Q: What does SevenNet-0+D3(BJ) (machine-learned potential) give for a sheet of SnPtS3Se (Cm) (1 layer)?
A: The formation energy is -0.35 eV per atom.

Q: What does r2SCAN+SOC give for InTi2S (R-3m) (remark: doubtful: it includes the strain energy of another functional's geometry)?
A: The formation energy is -0.88 eV per atom.

Q: What does GAM give for Ta4IrPdNi2Si8 (Cm) (remark: doubtful: it includes the strain energy of another functional's geometry)?
A: The formation energy is -0.57 eV per atom.

Q: What does r2SCAN+SOC give for SrAu2ZnSn (I-4m2) (remark: doubtful: it includes the strain energy of another functional's geometry)?
A: The formation energy is -0.57 eV per atom.

Q: What does rMS-RPBEl give for CaSr2Ba3 (Cmmm) (remark: doubtful: it includes the strain energy of another functional's geometry)?
A: The formation energy is 0.03 eV per atom.

Q: What does r2SCAN give for Zn7CuBa2 (P-4m2)?
A: The formation energy is -0.16 eV per atom.

Task: estimate the PBEsol result for Al2ZrSi (I4/mmm).
Answer: formation energy -0.52 eV per atom

Q: What does r2SCAN+rVV10 give for NbWTe4 (Cm)?
A: The formation energy is -0.30 eV per atom.

Q: What does LDA give for SnPbS2 (P21/c) (remark: doubtful: it includes the strain energy of another functional's geometry)?
A: The formation energy is -0.54 eV per atom.

Q: What does PBEsol+D3(BJ) give for Ag2CaBaAs2 (P-3m1)?
A: The formation energy is -0.80 eV per atom.

Task: estimate the LDA result for Ni3Te2Se4 (C2/m) (remark: doubtful: it includes the strain energy of another functional's geometry).
Answer: formation energy -0.22 eV per atom

Task: estimate the LAK result for lithium orthoantimonate (Li3SbO4) (P2/c) (remark: doubtful: it includes the strain energy of another functional's geometry).
Answer: formation energy -2.13 eV per atom

Task: estimate the PBEsol result for Co6Ir6MoNb3 (Imm2).
Answer: formation energy -0.36 eV per atom

Task: estimate the LDA result for Zr2CrN3 (Immm) (remark: doubtful: it includes the strain energy of another functional's geometry).
Answer: formation energy -1.69 eV per atom

Task: estimate the r2SCAN+SOC result for InCuAu (I4/mmm) (remark: doubtful: it includes the strain energy of another functional's geometry).
Answer: formation energy -0.16 eV per atom

Q: What does HSE06 give for BiSn6In6Cu8Sb3 (Pm) (remark: doubtful: it includes the strain energy of another functional's geometry)?
A: The formation energy is 0.02 eV per atom.

Task: estimate the HSE06 result for HgAg2SiSeTe3 (Cm).
Answer: formation energy -0.24 eV per atom

Q: What does HSE06 give for Zn8S3O2SeTe2 (Pmm2) (remark: doubtful: it includes the strain energy of another functional's geometry)?
A: The formation energy is -0.82 eV per atom.

Task: estimate the LDA result for NbRbCsI6 (F-43m).
Answer: formation energy -1.32 eV per atom

Task: estimate the r2SCAN result for Ti2TaAlIr4Co8 (Fmm2) (remark: doubtful: it includes the strain energy of another functional's geometry).
Answer: formation energy -0.33 eV per atom

Task: estimate the TM result for Zr3TaSe8 (C2/m) (remark: doubtful: it includes the strain energy of another functional's geometry).
Answer: formation energy -1.24 eV per atom

Task: estimate the PET-MAD-S 1.6 (machine-learned potential) result for Sb3SeS2 (P1) (remark: doubtful: it includes the strain energy of another functional's geometry).
Answer: formation energy -0.09 eV per atom

Q: What does rMS-RPBEl give for Ba3ZrRu2O9 (P63/mmc) (remark: doubtful: it includes the strain energy of another functional's geometry)?
A: The formation energy is -2.17 eV per atom.

Task: estimate the MACE-MPA-0 (machine-learned potential) result for Y2SiSe (I41/amd).
Answer: formation energy -1.35 eV per atom